formula	space group	system	functional	remark	result
Ni at the Σ7 symmetric tilt grain boundary with [0001] tilt axis and (21-30) boundary plane in hcp Ru	-	one impurity atom per 0.61 nm²	r²SCAN	only its sign was checked against measurements; the host has moments that may be an artifact	Rice-Wang change in the work of separation per solute atom (negative if embrittling) (solute left where the cleavage finds it) -0.16 eV; change in the work of separation per area (solute left where the cleavage finds it) -0.04 J/m²
interstitial O in amorphous In-Zn-O with an In/Zn atomic ratio of 5/1	-	relative to (1/2)O2 with EF at the CB minimum, site whose relaxed q = 0 state is a peroxy group, bonds in Å: first O to Zn 1.95 and In 2.36, second O to Zn 2.12 and In 2.15	r²SCAN	a learned potential made the glass; not checked against measurements, and a related check on crystals missed; one site in one model	formation energy (charge 0) 0.29 eV; formation energy (charge -2) -0.24 eV
wurtzite Al0.75Sc0.25N co-doped with Ca (2.08% of cation sites) and Zr (2.08% of cation sites)	-	fully relaxed, single Al34Sc12ZrCaN48 SQS	HSE	-	static permittivity perpendicular to c (at fixed strain) 9.16; static permittivity along c (at fixed strain) 12.30
a single Fe adatom on bare TiN(111), ending in Ti	-	-	transition-state theory on rev-vdW-DF2	the same calculation in r2SCAN+rVV10 missed its lab check on barriers; the program warned about an electronic state; functionals disagree on its spin; only a scale, as the barrier is under 3 kT	rate per path of hopping in the easiest direction (400 °C) 1.6e+11 s⁻¹
interstitial H in amorphous In-Ga oxide (In:Ga = 3:1)	-	charge +1, as a hydroxyl whose O is bonded to In at 2.24 Å, In at 2.40 Å, In at 2.47 Å, with the next O 1.97 Å from H	r²SCAN	a learned potential made the glass; this method's wavenumbers just missed their lab check	harmonic O-H stretch wavenumber 3492 cm-1; O-H bond length 0.977 Å; Bader charge of H 0.56 e
a single Ru adatom on Mo(110) with Ga in a quarter of its top layer	-	-	RPBE	the same calculation in r2SCAN+rVV10 missed its lab check on metal adatoms; the added element's arrangement is assumed	adsorption energy from the free atom (negative if bound) -5.286 eV
Mo(NtBu)2(NMe2)2 adsorbed on bare Co(0001)	-	coverage 0.68 per nm², intact	vdW-DF2	the same calculation in r2SCAN+rVV10 missed its lab check; partly dissociated, with a bond stretched by over 18%	adsorption energy (negative if bound) -0.41 eV
Pca2_1 ZrO2 (011) slab in vacuum (8 cation layers)	-	polar axis: c, biaxial strain: -3%, adsorbates per 36 Å² cell: 1 OH⁻ (positive face) + 1 H⁺ (negative face)	LDA on r²SCAN+rVV10 geometries	not checked against measurements	energy of the equally strained crystal that it was cut from relative to the bulk monoclinic (P21/c) phase without strain 64.5 meV per cation
the reaction AlH(N(CH3)2)* → AlH* + N(CH3)2* on Al/Sc-terminated Al3Sc(111)	-	-	harmonic transition-state theory on rev-vdW-DF2	this method missed its lab check on barriers	log10 of the forward rate constant in s⁻¹ (200 °C) 0.1; log10 of the forward rate constant in s⁻¹ (300 °C) 2.3; log10 of the forward rate constant in s⁻¹ (400 °C) 3.9; log10 of the backward rate constant in s⁻¹ (300 °C, per site at unit coverages) 5.2
SiMe3F adsorbed on hydroxylated anatase TiO2(001), with 4.7 terminal OH per nm²	-	coverage 0.78 per nm², intact	HSE06-D3//r²SCAN+rVV10	not checked against measurements; the real surface's reconstruction is left out	adsorption energy (negative if bound) -0.72 eV
In-Ga-Zn oxide (amorphous, 2:1:2 metal atomic ratio)	-	O atom (bonded to 2 In and 1 Ga; 3.37 Å from the defect) at an O vacancy (charge 0; the missing O was bonded to 3 In; nearest metals In at 1.8 Å, In at 1.9 Å, In at 2.5 Å, In at 3.2 Å and Zn at 3.5 Å)	HSE06 on r²SCAN geometries	such values missed their lab check; a learned potential made the glass	quadrupole coupling C_Q of ¹⁷O 3.82 MHz
Cl-terminated Si(001)-(2×1) with a subsurface C neighbour (one atom, just below the reaction site)	-	reaction SiH4(g) + Cl* → H* + SiH3Cl(g) (exchange with a surface group; the two bonds swap partners) at a surface Si atom, 2.36 nm² slab cell	transition-state theory on HSE06-D3(BJ)//r²SCAN+rVV10	not checked against measurements	log10 of the rate of crossing the barrier in s⁻¹ (from the gas at 1 Torr, per free site, 400 °C) -7.4; log10 of the rate of crossing the barrier in s⁻¹ (from the gas at 1 Torr, per free site, 600 °C) -5.1; log10 of the rate of crossing the barrier in s⁻¹ (from the gas at 1 Torr, per free site, 800 °C) -3.6; log10 of the rate of crossing the barrier in s⁻¹ (from the gas at 1 Torr, per free site, 1000 °C) -2.5
Hf2Pt3	I4/mmm	-	r²SCAN	the lattice has imaginary phonons at 295 K in one or more functionals	lattice constant a 3.462 Å; lattice constant c 14.693 Å
the reaction TiCpCl3(g) + 7/2 SiH3N(CH3)2(g) → TiSi2(s) + 7/2 CH3NCH2(g) + 3/2 SiCl2(g) + 5/2 C2H4(g) + 9/2 H2(g)	-	-	rev-vdW-DF2	this method missed its lab check, putting depositions too far uphill	electronic reaction energy 7.56 eV; reaction free energy with each gas at 1 bar (200 °C) 2.10 eV; reaction free energy with each gas at 1 bar (300 °C) 1.08 eV; reaction free energy with each gas at 1 bar (400 °C) 0.06 eV
gaseous AlBr3(C2H4)	-	name: tribromo(ethylene)aluminium	ωB97X-D3(BJ)	-	zero-point energy 1.573 eV
gas-phase electron-impact dissociative ionization e + Pt(CO)2(PH3) → Pt(CO)(PH3)⁺ + CO + 2e	-	-	CCSD(T)//ωB97X-D3(BJ)	not checked against measurements	thermochemical threshold energy at 0 K 8.95 eV
In-Ga-Zn oxide (amorphous, 1:2:1 metal atomic ratio)	-	Ga atom (bonded to 4 O at 1.82 to 1.87 Å), no defects, quench #2	r²SCAN	such values missed their lab check; a learned potential made the glass	quadrupole coupling C_Q of ⁷¹Ga -12.8 MHz; field-gradient asymmetry η 0.78
alpha-quartz SiO2	P3221	C on Si's site, in its lowest form at each charge	HSE	not checked against measurements	lowest principal value of the elastic dipole (positive if it expands the crystal) (charge 0) -10.0 eV; middle principal value of the elastic dipole (positive if it expands the crystal) (charge 0) -8.0 eV; highest principal value of the elastic dipole (positive if it expands the crystal) (charge 0) -3.9 eV
CH3F adsorbed on bare Cu(111)	-	coverage 1.14 per nm², intact	r²SCAN+rVV10	-	net Bader charge on the adsorbate -0.04 e; work function change on adsorption -0.62 eV
β-Si3N4	P63/m	O on N's site next to Si on N's site, charge -2, C1 symmetry, local vibrational mode: the only one, in a phonon gap	RPBE at r²SCAN's lattice	its lab check passed, but had no case like this; may lie within the host's longitudinal optical band	harmonic wavenumber 733 cm-1
PdGa5	I4/mcm	geometry optimized at the r²SCAN level	LAK	-	product ρλ of resistivity and mean free path (constant mean free path, along a) 34.2 ×10⁻¹⁶ Ω m²; product ρλ of resistivity and mean free path (constant mean free path, along c) 11.4 ×10⁻¹⁶ Ω m²; product ρλ of resistivity and mean free path (constant mean free path, from the conductivity's mean over directions) 20.5 ×10⁻¹⁶ Ω m²
Ta	Im-3m	substitutional C (C_Ta) in the off-centre configuration	RPBE	not checked against measurements	formation energy relative to that of C's most stable site 2.88 eV
Si0.5Ge0.5(100)-2×1 with one H saturating the dangling bond of each dimer atom	-	etch step (*Ge)(*GeH)(*Si)Si(OH) + H2O(g) → (*Ge)(*GeH)Si(OH)2 + *SiH (H2O breaking the Si-Si back bond), reactant geometry at Si: r(Si–O) = 1.66, r(Si–Si) = 2.36, r(Si–Ge) = 2.40 and 2.47 Å, scissile bond 2.36 Å, A_cell = 1.22 nm²	transition-state theory on rev-vdW-DF2//r²SCAN+rVV10	r2SCAN+rVV10 missed its lab check on barriers; one random arrangement of the alloy	log10 of the rate of crossing the barrier in s⁻¹ (from the gas at 1 Torr, per free site, 25 °C) -15.8; log10 of the rate of crossing the barrier in s⁻¹ (from the gas at 1 Torr, per free site, 250 °C) -8.2; log10 of the rate of crossing the barrier in s⁻¹ (from the gas at 1 Torr, per free site, 600 °C) -4.0; log10 of the rate constant of crossing the barrier in s⁻¹ (from the adsorbed state, 25 °C) -13.3; log10 of the rate constant of crossing the barrier in s⁻¹ (from the adsorbed state, 250 °C) -2.7; log10 of the rate constant of crossing the barrier in s⁻¹ (from the adsorbed state, 600 °C) 3.0
B-Ta2O5	-	W_i center, optimal growth conditions for doping, W at 0 eV on a chemical-potential scale where the pure element is 0	r²SCAN with HSE06 band edges	a lower state may be missing; an unsure finite-size correction; not checked against measurements	formation energy with Fermi level at valence band top (charge +6) -16.16 eV; formation energy with Fermi level at valence band top (charge +5) -13.57 eV; formation energy with Fermi level at valence band top (charge +4) -10.71 eV; formation energy with Fermi level in mid gap -1.94 eV